{"formula": "silanol-terminated SiO2(101) in the α-cristobalite structure, αOH = 4.9 OH/nm² (single silanols only)", "case": "reaction O-SiHMe2* + O3 → O-SiMe2(OOOH)* (oxidant's insertion; following O-H* + SiH2Me2 → O-SiHMe2* + H2; the grafted Si is bonded to one O of the surface), surface cell area 1.63 nm²", "xc": "r²SCAN+rVV10", "d(Si–O) at the TS (bond formed) [Å]": 3.58, "d(H–O) at the TS (bond formed) [Å]": 1.53, "TS bond length of the Si–H bond that is cleaved [Å]": 1.59, "lower bound on ν‡ (imaginary mode, absolute value) [cm⁻¹]": 151}